DFT results

According to GGA-PBEsol, a cubic Ho-Au-In compound HoAu2In(1 1 0) slab [Fm-3m] (9.8 Å thick film) has a nearest-neighbor distance averaged over all atoms of 2.949 Å, a slab thickness between the outermost nuclei of 7.497 Å and a closest atom–atom distance of 2.928 Å.

According to HSE, a triclinic Mg-In-Bi compound Mg6InBi5(0 1 0) slab [P-1] (19.6 Å thick film) has an E_vac − E_F of 3.99 eV.

At the HSE level, InAl3P2As2 [Cm] shows a lattice constant a of 13.30 Å, a lattice constant b of 4.017 Å and a lattice parameter c of 6.962 Å.

According to HSE, a neutral Mn vacancy in Mn2Cr3AlSe8 [R-3m] (28-atom cell) has a calculated largest E_g near the Fermi energy of 0.937 eV, a calculated occupied-unoccupied gap of 0.000 eV, a net spin magnetic moment per cell of 31 μB and a maximum local spin moment of 4.416 μB.